## Na11HgMo4F22 [P-1]
r2SCAN+U results
net spin moment: 0.0 μB per atom

## MgPtIn2 [Cmcm]
DFT (r2SCAN) results
net spin moment: 0.0 μB per atom

## AlPS4 [P42/nmc]
r2SCAN+rVV10 results
net spin moment: 0.0 μB per atom

## K4CuO4 [I4/m]
DFT (r2SCAN) results
net spin moment: 0.1 μB per atom

## RbCdScF<sub>6</sub> [F-43m]
DFT (r2SCAN) results
net spin moment: 0.0 μB per atom

## LaO(NO<sub>3</sub>) [Pmmn]
r2SCAN+D4 results
net spin moment: 0.0 μB per atom

## Be<sub>2</sub>CO<sub>4</sub> [I-42d]
DFT (PBE) results
net spin moment: 0.0 μB per atom

## CsRb<sub>2</sub>TaTe<sub>5</sub> [Cm]
r2SCAN+rVV10 results
net spin moment: 0.0 μB per atom

## MnRhAl<sub>2</sub> [I4/mmm]
DFT (r2SCAN) results
net spin moment: 0.0 μB per atom

## In<sub>2</sub>Ti<sub>3</sub>TeO<sub>12</sub> [P2]
DFT (r2SCAN) results
net spin moment: 0.0 μB per atom

## SrBiO<sub>2</sub>I [I4mm]
r2SCAN+rVV10 results
net spin moment: 0.0 μB per atom

## Li3GdCl6 [C2]
r2SCAN+rVV10 results
remark: the magnetic order is undecided
net spin moment: 0.7 μB per atom

## Ba3MnRu2O9 [P-3m1]
r2SCAN+U results
net spin moment: 0.7 μB per atom

## La3NbSn5 [P63/mcm]
DFT (r2SCAN) results
net spin moment: 0.0 μB per atom

## Sr<sub>2</sub>CuO<sub>2</sub>Br<sub>2</sub> [I4/mmm]
DFT (r2SCAN) results
net spin moment: 0.0 μB per atom

## LiNiBe<sub>5</sub> [P-6m2]
DFT (r2SCAN) results
net spin moment: 0.0 μB per atom

## MgNi<sub>4</sub>O<sub>8</sub> [R-3m]
r2SCAN+U results
net spin moment: 0.0 μB per atom

## Ta5B3 [I4/mcm]
DFT (PBE) results
net spin moment: 0.0 μB per atom

## Au<sub>2</sub>MnSn [Fm-3m]
DFT (PBE) results
net spin moment: 1.0 μB per atom

## Ti3Fe3Si2B [P-62m]
DFT (r2SCAN) results
net spin moment: 0.0 μB per atom

## clinopyroxene NaTiSi<sub>2</sub>O<sub>6</sub>
r2SCAN+U results
remark: the magnetic order is undecided
net spin moment: 0.0 μB per atom

## ordered HoOBr<sub>0.2</sub>Cl<sub>0.8</sub> [P4/ncc]
r2SCAN+rVV10 results
remark: 4f moments left out
net spin moment: 0.0 μB per atom

## TiAg [P4/mmm]
DFT (r2SCAN) results
net spin moment: 0.0 μB per atom

## Cr<sub>2</sub>NH [P6<sub>3</sub>/mmc]
DFT (r2SCAN) results
net spin moment: 0.0 μB per atom

## SrAlGe [P6<sub>3</sub>/mmc]
DFT (r2SCAN) results
net spin moment: 0.0 μB per atom

## CoFeO2 [C2/m]
PBE+U results
net spin moment: 0.0 μB per atom

## MnP<sub>2</sub>O<sub>7</sub> [P2<sub>1</sub>]
DFT (r2SCAN) results
net spin moment: 0.0 μB per atom

## CaMnRh<sub>2</sub>O<sub>6</sub> [P6<sub>3</sub>/mcm]
r2SCAN+U results
net spin moment: 0.0 μB per atom

## La<sub>2</sub>NCl<sub>3</sub> [Ibam]
DFT (r2SCAN) results
net spin moment: 0.0 μB per atom

## NaMoF<sub>6</sub> [C2/m]
r2SCAN+U results
remark: the magnetic order is undecided
net spin moment: 0.1 μB per atom

## YAg<sub>3</sub>O [P4/nmm]
DFT (r2SCAN) results
net spin moment: 0.0 μB per atom

## LaZnNS [R3m]
r2SCAN+rVV10 results
net spin moment: 0.0 μB per atom